DFT results

According to DFT-r2SCAN, ordered TaAs1.25P0.75 (P1, No. 1) has an avg. NN distance (As) of 2.538 Å.
At the DFT-HSE06 level, Ba2SrIn2As2P2 (Cm) shows an avg. NN distance (As) of 2.645 Å and an avg. NN distance (P) of 2.575 Å.
At the DFT-r2SCAN level, K6B2As3P (P1, No. 1) shows an avg. NN distance (As) of 1.870 Å.
At the DFT-r2SCAN level, Al3BSb2As2 (Amm2) shows an avg. NN distance (As) of 2.385 Å.
At the DFT-r2SCAN level, AlInGaBSb3As (Pm, No. 6) shows an avg. NN distance (As) of 2.354 Å and an avg. NN distance (Sb) of 2.406 Å.